{"formula": "SiO₂ glass with six Si atoms per OH group (represented by Si₃₆O₇₅H₆)", "case": "reaction Si-OH + HBr → Si-Br + H2O of one molecule with one Si-OH bond, at one 1.62 Å bond picked for a low transition state, with the attacked Si bonded to 4 O, and the leaving O to 1 H and 1 Si at an angle of 124° to the bond", "xc": "PBE0-D3(BJ) on r²SCAN+rVV10 geometries", "remark": "not checked against measurements; the glass is a bond-switching model", "energy of the molecular precursor state relative to the gas-phase molecule plus the empty glass [eV]": -0.08}
{"formula": "CH₂-bridged OSG (SiCOH) with CH₂ at 25% of the bridging sites (modeled as Si₃₂C₁₆O₄₈H₃₂)", "case": "reaction Si-C + H2S → Si-SH + H-C of one molecule with one Si-C bond, at one 1.85 Å bond picked for a low transition state, with the attacked Si bonded to 2 O and 2 C, and the leaving C to 2 H and 2 Si at angles of 106°, 111° and 114° to the bond", "xc": "r²SCAN+rVV10", "remark": "not checked against measurements; the glass is a bond-switching model", "energy of the molecular precursor state relative to the gas-phase molecule plus the empty glass [eV]": -0.60}
{"formula": "amorphous Hf₂Si₂O₅N₂ network", "case": "reaction Si-O + H2 → Si-H + H-O of one molecule with one Si-O bond, at one 1.61 Å bond picked for a low transition state, with the attacked Si bonded to 3 O and 1 N, and the leaving O to 1 Si and 1 Hf at an angle of 97° to the bond", "xc": "r²SCAN on r²SCAN+rVV10 geometries", "remark": "not checked against measurements; a learned potential made the glass; other bonds change too; the search is unsure in glasses with a metal", "energy of the molecular precursor state relative to the gas-phase molecule plus the empty glass [eV]": 0.60}
{"formula": "amorphous La₂Hf₂O₇ network", "case": "reaction Hf-O + H2 → Hf-H + H-O of one molecule with one Hf-O bond, at one 1.98 Å bond picked for a low transition state, with the attacked Hf bonded to 6 O, and the leaving O to 1 Hf and 2 La at angles of 106° and 128° to the bond", "xc": "rev-vdW-DF2 on r²SCAN+rVV10 geometries", "remark": "not checked against measurements; a learned potential made the glass; the search is unsure in glasses with a metal; the energy may include a settling of the glass", "energy of the molecular precursor state relative to the gas-phase molecule plus the empty glass [eV]": 0.28}
{"formula": "BPSG with an atomic ratio B:P:Si = 3:2:14 (modeled as Si₂₈B₆P₄O₇₅)", "case": "reaction B-O + HBr → B-Br + H-O of one molecule with one B-O bond, at one 1.38 Å bond picked for a low transition state, with the attacked B bonded to 3 O, and the leaving O to 1 B and 1 Si at an angle of 127° to the bond", "xc": "r²SCAN on r²SCAN+rVV10 geometries", "remark": "not checked against measurements; the glass is a bond-switching model", "energy of the molecular precursor state relative to the gas-phase molecule plus the empty glass [eV]": -0.23}
{"formula": "amorphous As₂Se₃ network", "case": "reaction As-Se + HF → As-F + H-Se of one molecule with one As-Se bond, at one 2.41 Å bond picked for a low transition state, with the attacked As bonded to 3 Se, and the leaving Se to 2 As at an angle of 89° to the bond", "xc": "r²SCAN on r²SCAN+rVV10 geometries", "remark": "not checked against measurements; a learned potential made the glass", "energy of the molecular precursor state relative to the gas-phase molecule plus the empty glass [eV]": -0.32}
{"formula": "hydrogenated amorphous silicon carbide (SiC:H) with 42% H (modelled as Si40C44H60)", "case": "reaction Si-C + H2S → Si-SH + H-C of one molecule with one Si-C bond, at one 1.9 Å bond picked for a low transition state, with the attacked Si bonded to 4 C, and the leaving C to 4 Si at angles of 86°, 121° and 122° to the bond", "xc": "r²SCAN+rVV10", "remark": "not checked against measurements; the glass is a bond-switching model", "energy of the molecular precursor state relative to the gas-phase molecule plus the empty glass [eV]": 0.30}
{"formula": "porous OSG (SiCOH) with CH3/Si = 2/3 (Si₂₇C₁₈O₄₅H₅₄ cell)", "case": "reaction Si-CH3 + H2S → Si-SH + CH4 of one molecule with one Si-CH3 bond, at one 1.84 Å bond picked for a low product, with the attacked Si bonded to 3 O and 1 C, and the leaving C to 3 H and 1 Si at angles of 109°, 111° and 113° to the bond", "xc": "rev-vdW-DF2 on r²SCAN+rVV10 geometries", "remark": "not checked against measurements; the glass is a bond-switching model", "energy of the molecular precursor state relative to the gas-phase molecule plus the empty glass [eV]": -0.31}
{"formula": "amorphous SiOCN with 11% H (modelled as Si40O40N18C10H14)", "case": "reaction Si-C + CH3OH → Si-OCH3 + H-C of one molecule with one Si-C bond, at one 1.88 Å bond picked as typical, with the attacked Si bonded to 2 O, 1 N and 1 C, and the leaving C to 2 H and 2 Si at angles of 106°, 106° and 129° to the bond", "xc": "r²SCAN on r²SCAN+rVV10 geometries", "remark": "not checked against measurements; the glass is a bond-switching model", "energy of the molecular precursor state relative to the gas-phase molecule plus the empty glass [eV]": 0.40}
{"formula": "amorphous ZnSnO₃ network", "case": "reaction Zn-O + H2O → Zn-OH + H-O of one molecule with one Zn-O bond, at one 1.98 Å bond picked for a low product, with the attacked Zn bonded to 5 O, and the leaving O to 2 Zn and 2 Sn at angles of 94°, 102° and 108° to the bond", "xc": "rev-vdW-DF2 on r²SCAN+rVV10 geometries", "remark": "not checked against measurements; a learned potential made the glass; the search is unsure in glasses with a metal", "energy of the molecular precursor state relative to the gas-phase molecule plus the empty glass [eV]": -0.43}
{"formula": "amorphous GeSe₂ network", "case": "reaction Ge-Se + H2O → Ge-OH + H-Se of one molecule with one Ge-Se bond, at one 2.39 Å bond picked as typical, with the attacked Ge bonded to 4 Se, and the leaving Se to 2 Ge at an angle of 78° to the bond", "xc": "r²SCAN on r²SCAN+rVV10 geometries", "remark": "not checked against measurements; a learned potential made the glass", "energy of the molecular precursor state relative to the gas-phase molecule plus the empty glass [eV]": -0.24}
{"formula": "amorphous GeO₂ network", "case": "reaction Ge-O + CH3OH → Ge-OCH3 + H-O of one molecule with one Ge-O bond, at one 1.77 Å bond picked for a low product, with the attacked Ge bonded to 4 O, and the leaving O to 2 Ge at an angle of 111° to the bond", "xc": "rev-vdW-DF2 on r²SCAN+rVV10 geometries", "remark": "not checked against measurements; a learned potential made the glass; other bonds change too", "energy of the molecular precursor state relative to the gas-phase molecule plus the empty glass [eV]": -0.89}